| compound | space group | system | functional | remark | result |
|---|---|---|---|---|---|
| hexagonal Be₄AlHC₂O | P6₃mc, #186 | - | diffusion Monte Carlo on cohesion (with LDA's fixed nodes) | - | cohesive energy by diffusion Monte Carlo 4.85 eV per atom |
| Cu3SiTe | P21 | - | r²SCAN+rVV10 | - | formation energy -0.03 eV/atom |
| NbO2F | Cc | - | a fit to the RPA's screening (on r²SCAN's bands) | - | inverse range of the screening 1.27 Å⁻¹ |
| Ba4Mn2Ti2O11 | P42/mmc | (101) surface | r2SCAN | - | surface energy 0.98 J/m2 |
| trigonal CoSnWO₆ | P3̄1c, #163 | - | r²SCAN+U+rVV10 | the magnetic order is undecided | net magnetic moment 0.33 μB/atom |
| orthorhombic Fe₅NiRh₃Ga | Amm2, #38 | - | r2SCAN | - | net magnetic moment 1.84 μB/atom |
| MoGa2Si | P4/nmm | - | r2SCAN | - | formation energy -0.10 eV/atom |
| trigonal InTiN₂ | P3, #143 | - | r2SCAN | - | volume 12.8 Å³/atom |
| Ti2NbMn4Al | P4/mmm | - | r2SCAN | - | formation energy -0.14 eV/atom |
| triclinic Gd₄MgMnCr₂O₁₂ | P1̄, #2 | - | r²SCAN+U | - | energy above competing phases 29 meV/atom |
| monoclinic CuNiO₂ | C2/m, #12 | (101̄) surface plane | r²SCAN+U | - | surface energy 0.79 J/m2 |
| tetragonal Be₅SiB₂C | I4̄m2, #119 | - | r2SCAN | - | bulk modulus 175 GPa |
| CoFe2Sc2O7 | P63mc | - | r²SCAN+U | - | shear modulus 67 GPa; Young's modulus 180 GPa |
| rhombohedral Be₆SiC₄ | R3m, #160 | - | diffusion Monte Carlo on cohesion (with LDA's fixed nodes) | - | cohesive energy by diffusion Monte Carlo 5.20 eV per atom |
| LiTi2Co2Rh4Sn3 | P-3m1 | - | r2SCAN | - | net magnetic moment 0.00 μB/atom |
| monoclinic Au₆AlP₃ | P2₁/c, #14 | - | r²SCAN+rVV10 | - | formation energy -0.14 eV/atom |
| cubic S | Pa3̄, #205 | (430) surface plane | r²SCAN+D4 | - | surface energy 0.15 J/m2 |
| triclinic TlYbZnCl₇ | P1̄, #2 | - | r2SCAN | - | energy above competing phases 12 meV/atom; cohesive energy 3.11 eV/atom |
| monoclinic Mo₃Al₄B₂ | C2/m, #12 | - | r2SCAN | - | volume 12.7 Å³/atom |
| Hf2IrAuGe2 | P21/m | - | r2SCAN | - | bulk modulus 176 GPa |
| Ca3TeSe2 | P63/mmc | - | r2SCAN | - | net magnetic moment 0.00 μB/atom |
| trigonal VSb₂Se₆ | P3̄1m, #162 | - | r²SCAN+rVV10 | - | density 5.64 g/cm³; cohesive energy 3.42 eV/atom; states at Fermi level 0.237 per eV per atom |
| orthorhombic Y₂TiN₂ | Pbcm, #57 | - | r2SCAN | - | volume 15.3 Å³/atom |
| monoclinic Li₆O₂(O₂) | P2/m, #10 | - | r2SCAN | - | volume 8.1 Å³/atom |